r2SCAN predicts that O4VZr (space group #13) has an enthalpy of formation of -3.17 eV/atom.
r²SCAN+rVV10 predicts that F4Hg3Se (space group #9) has an enthalpy of formation of -1.32 eV/atom.
r2SCAN predicts that Ti4BN2 (space group Cmcm) has an enthalpy of formation of -1.42 eV/atom.
r2SCAN predicts that In8Se (space group #139) has an enthalpy of formation of -0.05 eV/atom.
r2SCAN predicts that defect chalcopyrite HgGa2Se4 (space group I-4) has an enthalpy of formation of -0.61 eV/atom.
HSE06 predicts that Cd2SSe2Zn (space group #44) has an enthalpy of formation of -0.79 eV/atom.
r2SCAN predicts that IInO6Pb (space group #149) has an enthalpy of formation of -1.00 eV/atom.
r²SCAN+rVV10 gives α-stannous sulfide (space group #62) an enthalpy of formation of -0.52 eV/atom. In experiments on SnS (Pnma), the formation enthalpy is -100 kJ/mol, or -0.5182 eV/atom (298 K).
r2SCAN gives Sc2BC2 (space group I4/mmm) an enthalpy of formation of -0.70 eV/atom.
r2SCAN gives ThAl (space group Cmcm) an enthalpy of formation of -0.37 eV/atom.
r²SCAN+rVV10 gives Ga2Se2Te (space group #9) an enthalpy of formation of -0.57 eV/atom.
r2SCAN predicts that S2Y3Zn (space group #71) has an enthalpy of formation of -1.62 eV/atom.